First-principles data

## methyl-functionalized amorphous SiO2 (model of SiOCH) with 2.8 Si-CH3/nm² and 1.4 OH/nm², reaction O-H* + RuCpEt(CO)2 → O-Ru(C5H5)(CO)2* + C2H6 (RuCpEt(CO)2 = dicarbonyl(cyclopentadienyl)(ethyl)ruthenium) at a full inhibitor layer of acetic acid (bound by AcOH + OH* → C2H3O2* + H2O; 0.7 per nm²), 1.45 nm² periodic slab, gas held at 10 Pa
transition-state theory on rev-vdW-DF2//r²SCAN+rVV10 results
remark: not checked against measurements; one patch of a glass that a learned potential made; the slab may have a lower form; with estimated vibrations
log10 of net reaction events per site per second at 150 °C, disregarding competing reactions: -21.9
log10 of net reaction events per site per second at 250 °C, disregarding competing reactions: -18.0
log10 of net reaction events per site per second at 350 °C, disregarding competing reactions: -15.3

## hydroxylated monoclinic ZrO2(-111), with 4.5 bridging OH per nm², reaction [C4H10O3P]H* + HfCl4 → [C4H10O3P]HfCl3* + HCl at a full inhibitor layer of butylphosphonic acid (bound by BuPO3H2 + OH* → PC4H10O3* + H2O; 4.5 per nm²), less one molecule per cell,, 1.33 nm² cell, gas at 10 Pa
transition-state theory on optB88-vdW//r²SCAN+rVV10 results
remark: not checked against measurements; a chelated product may be lower; an unconfirmed saddle; the reference layer relaxed to a lower form; with estimated vibrations
log10 of net reaction events per site per second at 150 °C, disregarding competing reactions: 1.5
log10 of net reaction events per site per second at 250 °C, disregarding competing reactions: 1.1
log10 of net reaction events per site per second at 350 °C, disregarding competing reactions: 0.9

## amorphous Al2O3 surface bearing 7.2 OH groups per nm², reaction C8H17S* → C8H16 + SH* at a full inhibitor layer of 1-octanethiol (bound by OctSH + OH* → C8H17S* + H2O; 4.5 per nm²), surface cell area 1.11 nm²
transition-state theory on optB88-vdW//r²SCAN+rVV10 results
remark: r2SCAN+rVV10 missed its lab check on layers' densities and losses; one patch of a glass that a learned potential made; the loss may only thin the layer; the slab has a lower form; with estimated vibrations
log10 of net reaction events per site per second at 150 °C, disregarding competing reactions: -11.2
log10 of net reaction events per site per second at 250 °C, disregarding competing reactions: -6.4
log10 of net reaction events per site per second at 350 °C, disregarding competing reactions: -3.2
log10 of net reaction events per site per second at 450 °C, disregarding competing reactions: -0.9

## amorphous HfO2 surface bearing 6.7 OH groups per nm², reaction PhPO3H2 → C6H6O3P* + H* (by O-H scission; PhPO3H2 = phenylphosphonic acid), 1.19 nm² periodic slab, gas held at 10 Pa
transition-state theory on ωB97M-V//r²SCAN+rVV10 results
remark: r2SCAN+rVV10 missed its lab check on sticking probabilities; no saddle was found; one patch of a glass that a learned potential made; the product can fall back, so it assumes a further step that takes 1 s
log10 of net reaction events per site per second at 150 °C, disregarding competing reactions: 4.3
log10 of net reaction events per site per second at 250 °C, disregarding competing reactions: 4.3
log10 of net reaction events per site per second at 350 °C, disregarding competing reactions: 3.3
log10 of net reaction events per site per second at 450 °C, disregarding competing reactions: 0.6

## bare (0001) face of ruthenium, reaction HfCp(NMe2)3 → Hf(C5H5)(NMe2)2* + NMe2* (HfCp(NMe2)3 = (cyclopentadienyl)tris(dimethylamido)hafnium) at a full inhibitor layer of HCOOH (bound by HCOOH → CHO2* + ½ H2; 7.6 per nm²), 1.57 nm² periodic slab, gas held at 10 Pa
transition-state theory on optB88-vdW//r²SCAN+rVV10 results
remark: not checked against measurements; a structure isn't fully relaxed; from a constrained structure, not a true saddle; its electronic state is in doubt; the final products' energy is unknown; the inhibitors move aside, over an unknown barrier; with estimated vibrations
log10 of net reaction events per site per second at 150 °C, disregarding competing reactions: -54.7
log10 of net reaction events per site per second at 250 °C, disregarding competing reactions: -45.6
log10 of net reaction events per site per second at 350 °C, disregarding competing reactions: -39.4

## bare Mo(110), reaction Hf(NMe2)4 → C8H23HfN4* + H* (by C-H scission; Hf(NMe2)4 = tetrakis(dimethylamido)hafnium) at a full inhibitor layer of ethanol (bound by EtOH → C2H5O* + ½ H2; 5.9 per nm²), less one molecule per cell,, 1.54 nm² cell, gas at 10 Pa
transition-state theory on r²SCAN+rVV10 results
remark: not checked against measurements; assumes that the H is carried off; the reference layer relaxed to a lower form; with estimated vibrations
log10 of net reaction events per site per second at 150 °C, disregarding competing reactions: -10.0
log10 of net reaction events per site per second at 250 °C, disregarding competing reactions: -9.3
log10 of net reaction events per site per second at 350 °C, disregarding competing reactions: -8.8

## clean TiN(100), reaction EtSH → SEt* + H* (by S-H scission, on the surface's metal atoms; EtSH = ethanethiol), 1.16 nm² periodic slab, gas held at 10 Pa
transition-state theory on rev-vdW-DF2//r²SCAN+rVV10 results
remark: this method missed its lab check on sticking probabilities; a structure isn't fully relaxed; assumes that the H is carried off
log10 of net reaction events per site per second at 150 °C, disregarding competing reactions: 2.6
log10 of net reaction events per site per second at 250 °C, disregarding competing reactions: 2.3
log10 of net reaction events per site per second at 350 °C, disregarding competing reactions: 2.0
log10 of net reaction events per site per second at 450 °C, disregarding competing reactions: 1.9

## amorphous Si3N4 surface with 4.3 NH2 nm⁻² and 4.3 NH nm⁻², reaction RuO4 → RuO4* (in which the surface's Si-N bond parts) at a full inhibitor layer of 2,2,6,6-tetramethyl-3,5-heptanedione (enol) (bound by Hthd + NH2* → C11H19O2* + NH3; 1.7 per nm²), less one molecule per cell,, 1.16 nm² periodic slab, gas held at 10 Pa
transition-state theory on r²SCAN+rVV10 results
remark: not checked against measurements; from a constrained structure, not a true saddle; its edge-sharing tetrahedra may be unusually reactive; one patch of a glass that a learned potential made; the final products' energy is unknown; the reference layer relaxed to a lower form; the slab has a lower form; with estimated vibrations
log10 of net reaction events per site per second at 150 °C, disregarding competing reactions: -41.5
log10 of net reaction events per site per second at 250 °C, disregarding competing reactions: -33.4
log10 of net reaction events per site per second at 350 °C, disregarding competing reactions: -27.9

## bare W(110), reaction Mo(CO)6 → Mo(CO)5* + CO* at a full inhibitor layer of pyridine (bound by pyridine → C5H4N* + ½ H2; 4.7 per nm²), less one molecule per cell,, 1.48 nm² cell, gas at 10 Pa
transition-state theory on rev-vdW-DF2//r²SCAN+rVV10 results
remark: not checked against measurements; from a constrained structure, not a true saddle; other bonds change too; the inhibitors move aside, over an unknown barrier; the top may be a constrained point on the way into the layer; with estimated vibrations
log10 of net reaction events per site per second at 150 °C, disregarding competing reactions: -1.8
log10 of net reaction events per site per second at 250 °C, disregarding competing reactions: -1.9
log10 of net reaction events per site per second at 350 °C, disregarding competing reactions: -2.0

## amorphous Si2N2O (1.7 NH2/nm², 3.4 OH/nm², 3.4 NH/nm²), reaction O-H* + MoOCl4 → O-MoOCl3* + HCl, 1.18 nm² periodic slab, gas held at 10 Pa
transition-state theory on r²SCAN+rVV10 results
remark: this method missed its lab check on sticking probabilities; its edge-sharing tetrahedra may be unusually reactive; one patch of a glass that a learned potential made; the adsorbed by-product has given its proton to another atom; the slab has a lower form
log10 of net reaction events per site per second at 150 °C, disregarding competing reactions: 4.2
log10 of net reaction events per site per second at 250 °C, disregarding competing reactions: 4.1
log10 of net reaction events per site per second at 350 °C, disregarding competing reactions: 3.9
log10 of net reaction events per site per second at 450 °C, disregarding competing reactions: 3.3

## amorphous MoO3 with 4.1 OH per nm² (a model of molybdenum's native oxide), reaction O-H* + Ru(C6H6)(chd) → O-Ru(C6H6)(chd·H)* (Ru(C6H6)(chd) = (benzene)(1,3-cyclohexadiene)ruthenium), 1.46 nm² cell, gas at 10 Pa
transition-state theory on r²SCAN+rVV10 results
remark: this method missed its lab check on sticking probabilities; a lower path may exist; from a constrained structure, not a true saddle; its electronic state is in doubt; one patch of a glass that a learned potential made; the product can fall back, so it assumes a further step that takes 1 s; with estimated vibrations
log10 of net reaction events per site per second at 150 °C, disregarding competing reactions: -6.5
log10 of net reaction events per site per second at 250 °C, disregarding competing reactions: -2.9
log10 of net reaction events per site per second at 350 °C, disregarding competing reactions: -2.0
log10 of net reaction events per site per second at 450 °C, disregarding competing reactions: -3.7

## bare (111) face of copper, reaction Ru(tmm)(CO)3 → Ru(CO)3* + tmm* (Ru(tmm)(CO)3 = tricarbonyl(trimethylenemethane)ruthenium) at a full inhibitor layer of butanethiol (bound by BuSH → C4H9S* + ½ H2; 6.1 per nm²), 1.48 nm² periodic slab, gas held at 10 Pa
transition-state theory on optB88-vdW//r²SCAN+rVV10 results
remark: not checked against measurements; a surface atom is drawn up, over an unknown barrier; from a constrained structure, not a true saddle; its electronic state is in doubt; the final products' energy is unknown; with estimated vibrations
log10 of net reaction events per site per second at 150 °C, disregarding competing reactions: -50.6
log10 of net reaction events per site per second at 250 °C, disregarding competing reactions: -41.0
log10 of net reaction events per site per second at 350 °C, disregarding competing reactions: -34.5

## pristine C54-TiSi2(001), reaction Ru(EtCp)(NC4H4) → Ru(EtCp)* + NC4H4* (Ru(EtCp)(NC4H4) = (ethylcyclopentadienyl)(pyrrolyl)ruthenium), 1.57 nm² periodic slab, gas held at 10 Pa
transition-state theory on rev-vdW-DF2//r²SCAN+rVV10 results
remark: this method missed its lab check on sticking probabilities; a higher saddle may lie on the way; the adsorbed molecule has a nearly broken bond; the product can fall back, so it assumes a further step that takes 1 s; the slab has a lower form
log10 of net reaction events per site per second at 150 °C, disregarding competing reactions: -2.4
log10 of net reaction events per site per second at 250 °C, disregarding competing reactions: -1.9
log10 of net reaction events per site per second at 350 °C, disregarding competing reactions: -1.5
log10 of net reaction events per site per second at 450 °C, disregarding competing reactions: -1.2

## OH-passivated 4H-SiC(0001) (one Si–OH bond per topmost Si), reaction O-H* + Ru(EtCp)2 → O-Ru(EtCp)* + EtCpH (Ru(EtCp)2 = bis(ethylcyclopentadienyl)ruthenium), 0.98 nm² periodic slab, gas held at 10 Pa
transition-state theory on optB88-vdW//r²SCAN+rVV10 results
remark: r2SCAN+rVV10 missed its lab check on sticking probabilities; a higher saddle may lie on the way; crowded by its periodic images; on the hexagonally stacked one of this polytype's two terraces; the saddle covers only part of the step
log10 of net reaction events per site per second at 150 °C, disregarding competing reactions: -22.7
log10 of net reaction events per site per second at 250 °C, disregarding competing reactions: -18.7
log10 of net reaction events per site per second at 350 °C, disregarding competing reactions: -16.1
log10 of net reaction events per site per second at 450 °C, disregarding competing reactions: -14.1

## native cobalt oxide, modelled as wurtzite CoO(0001) with 5.7 bridging OH/nm², reaction [C6H6N]* + Ru(EtCp)2 → EtCp* + [C6H6N]Ru(EtCp) (Ru(EtCp)2 = bis(ethylcyclopentadienyl)ruthenium) at a full inhibitor layer of aniline (bound by aniline + OH* → C6H6N* + H2O; 3.6 per nm²), less one molecule per cell,, 1.40 nm² periodic slab, gas held at 10 Pa
transition-state theory on HSE06-D3(BJ)//r²SCAN+rVV10 results
remark: not checked against measurements; from a constrained structure, not a true saddle; with estimated vibrations
log10 of net reaction events per site per second at 150 °C, disregarding competing reactions: -35.8
log10 of net reaction events per site per second at 250 °C, disregarding competing reactions: -28.4
log10 of net reaction events per site per second at 350 °C, disregarding competing reactions: -23.3

## amorphous TiO2 surface bearing 4.1 OH groups per nm², reaction O-H* + Ru(PhEt)(Et-chd) → O-Ru(PhEt)(Et-chd·H)* (Ru(PhEt)(Et-chd) = (1-ethyl-1,4-cyclohexadiene)(ethylbenzene)ruthenium), 1.46 nm² periodic slab, gas held at 10 Pa
transition-state theory on optB88-vdW//r²SCAN+rVV10 results
remark: r2SCAN+rVV10 missed its lab check on sticking probabilities; a higher saddle may lie on the way; a lower path may exist; crowded by its periodic images; one patch of a glass that a learned potential made; the product can fall back, so it assumes a further step that takes 1 s; the saddle covers only part of the step
log10 of net reaction events per site per second at 150 °C, disregarding competing reactions: -0.1
log10 of net reaction events per site per second at 250 °C, disregarding competing reactions: -0.6
log10 of net reaction events per site per second at 350 °C, disregarding competing reactions: -2.7
log10 of net reaction events per site per second at 450 °C, disregarding competing reactions: -4.5

## H-capped silicon (100)-(2×1) surface, one H on each atom of the dimers, reaction [C4H9O3P]H* + MoCl5 → [C4H9O3P]MoCl4* + HCl at a full inhibitor layer of butylphosphonic acid (bound by BuPO3H2 + H* → PC4H10O3* + H2; 5.1 per nm²), 1.18 nm² periodic slab, gas held at 10 Pa
transition-state theory on HSE06-D3(BJ)//r²SCAN+rVV10 results
remark: not checked against measurements; a chelated product may be lower; from a constrained structure, not a true saddle; its electronic state is in doubt; the separated products may be too high; the true top may be higher; with estimated vibrations
log10 of net reaction events per site per second at 250 °C, disregarding competing reactions: -15.6
log10 of net reaction events per site per second at 400 °C, disregarding competing reactions: -12.2
log10 of net reaction events per site per second at 550 °C, disregarding competing reactions: -9.9

## bare (111) face of platinum, reaction Hf(NMe2)4 → Hf(NMe2)3* + NMe2* (Hf(NMe2)4 = tetrakis(dimethylamido)hafnium) at a full inhibitor layer of 3-hexyne (bound by hexyne → C6H9* + ½ H2; 3.0 per nm²), 1.67 nm² periodic slab, gas held at 10 Pa
transition-state theory on optB88-vdW//r²SCAN+rVV10 results
remark: not checked against measurements; from a constrained structure, not a true saddle; the final products' energy is unknown; with estimated vibrations
log10 of net reaction events per site per second at 150 °C, disregarding competing reactions: -49.4
log10 of net reaction events per site per second at 250 °C, disregarding competing reactions: -41.4
log10 of net reaction events per site per second at 350 °C, disregarding competing reactions: -35.9